DFT results

According to an optimally tuned hybrid (PBE-based), Bi₃SbO₇ in P-1, triclinic has a tuned short-range exact-exchange mixing parameter of 21.3 % and a Wannier spread Ω of the orbital used for tuning of 1.09 Å².
At the r²SCAN level, La₂ZnSb₄ in P-4m2, tetragonal shows a bulk modulus K of 60 GPa.
According to G₀W₀@r2SCAN, ZrMoN in P4/nmm, tetragonal (start: r²SCAN) has a quasiparticle renormalization factor Z at EF from G₀W₀ on top of r²SCAN of 0.72, a band narrowing at EF from r2SCAN to G0W0 of 1 % and an occupied bandwidth from G₀W₀ on top of r²SCAN of 7.16 eV.
According to r2SCAN+rVV10, Cs₂CdSnO₄ in I-4, tetragonal has a mass per unit volume of 5.64 g/cm3, an energy relative to competing phases of 67 meV per atom and a cohesion energy of 3.86 eV atom⁻¹.